## polar o-HfO2 (100) (bulk Pmn2_1, free-standing slab, 5 cation layers), indexed on a 3.4 × 5.1 × 3.8 Å cell, bare
one-shot HSE06 on r2SCAN+rVV10 orbitals and geometries results
remark: not checked against measurements
surface energy (mean of both faces): 1.89 J m-2
total energy relative to the bulk m-phase (P21/c): 1054.4 meV per cation
energy of the uncleaved crystal above the bulk monoclinic phase (space group P21/c): 136.2 meV per cation

## isolated slab with 10 metal-atom layers built from bulk ferroelectric Pca21 ZrO2 in the (110) orientation, polar axis c, bare
one-shot HSE06 on r2SCAN+rVV10 orbitals and geometries results
remark: not checked against measurements
surface energy (mean of both faces): 1.53 J m-2
total energy relative to the bulk m-phase (P21/c): 418.2 meV per cation
energy of the uncleaved crystal above the bulk monoclinic phase (space group P21/c): 62.4 meV per cation